First-principles data

Crystal; Space group; System; Method; Remark; Result
In-Ga-Zn oxide (amorphous, 5:1:6 metal atomic ratio); -; "Zn atom (bonded to 4 O; 3.09 Å from the defect) at an O vacancy with one H 2.7 Å away (charge -1; as H on metal; the missing O was bonded to 1 In and 3 Zn; the metals nearest to the vacant site are Zn at 1.6 Å, Zn at 1.8 Å, In at 2.0 Å, Zn at 2.2 Å and Zn at 3.1 Å)"; DFT (r2SCAN); "such values missed their lab check; a learned potential made the glass; it may ionize in a larger cell; metals trap two of the electrons, and in HSE06 such forms are almost never as stable as charge +1"; "electric quadrupole interaction constant C_Q(⁶⁷Zn) -16.9 MHz; η (EFG) 0.57"
amorphous gallium zinc oxide with an atomic Ga:Zn ratio of 5:1; -; O vacancy (charge 0); DFT (r2SCAN); "not checked against measurements; a learned potential made the glass; with the core hole its sign may differ; some sites include a lasting rearrangement of the glass"; "average over 32 defect sites of the mean initial-state O 1s core-level binding-energy shift of O atoms within 4 Å of the defect, relative to the same atoms without the defect -0.04 eV; initial-state O 1s core-level shift (CLS) in binding energy, averaged over O within a 4 Å radius of the defect versus the same atoms in the pristine host, lowest among 32 defect sites -0.27 eV; initial-state O 1s binding energy shift (averaged over O atoms within 4 Å of the defect, relative to the same atoms in the defect-free structure, maximum of 32 sites) 0.10 eV; scatter (1σ) of the initial-state O 1s binding-energy shift among 32 sites, each averaged over the O within 4 Å of the defect, relative to the same atoms without it 0.08 eV"
(0001) face of beta-Si3N4 bearing 6.0 chlorine atoms and 6.0 NH groups per square nanometer; -; etch step (*N)2(*NH)SiCl + H2O(g) → (*N)(*NH)SiCl(OH) + *NH (H2O breaking the Si-N back bond (to *N)), 1.50 nm² cell; HSE06-D3(BJ)//r2SCAN+rVV10; one edge is a state of the slab's back; "calculated Eg of the thin slab before reaction, surface states included 4.97 eV; pre-reaction highest occupied energy level of the slab with respect to vacuum -7.06 eV; vacuum-referenced lowest unoccupied eigenvalue of the slab prior to the step -2.09 eV; calculated Eg of the thin slab with adsorbed products, surface states included 5.00 eV"
AlN; -; Zn_Al-H_i, net spin 1 μB at charge -1 and 0 μB at charge -2; hybrid DFT (HSE06); "one charge is never the lowest (negative U); the pair isn't bound at some charges; such values missed their lab check"; "PL FWHM (0 K, electron capture, initial charge -1) 0.80 eV; emission bandwidth at 0 K for hole capture by a center of charge -2 0.64 eV"
low quartz (SiO2); -; As_Si-Ga_Si, charge -1, spin 1/2, about C1 symmetry, nucleus: O with 1 As at 1.69 Å and 1 Ga at 1.82 Å, 1.69 Å from the atom with the most spin; hybrid DFT (HSE06); this charge is never the stable one; p-orbital spin population in the atom's PAW sphere 0.024 electrons
monoclinic HfO2; -; S_O-H_i, on the O site with 3 Hf neighbours at a mean 2.08 Å, net spin 1 μB at charge 0 and 0 μB at charge -1; r2SCAN + one-dimensional multiphonon theory with HSE06 coupling; "one charge is never the lowest (negative U); depends on where the coupling is taken; such values missed their lab check badly, and real capture can be far faster"; direct MPE electron capture cross section at 300 K (initial charge 0) 2e-15 cm²
lone Hf ad-atom directly on RuAl(110), with no layer in between; -; -; r2SCAN+rVV10; "this method missed its lab check on metal adatoms; the slab's magnetism may be an artefact"; adsorption energy relative to the free atom (negative = bound) -7.156 eV
cubic RuTi; Pm-3m; Y_Ti; RPBE on r2SCAN geometries; not checked against measurements; Y impurity formation energy, referenced to bulk Y and bulk Ti 1.74 eV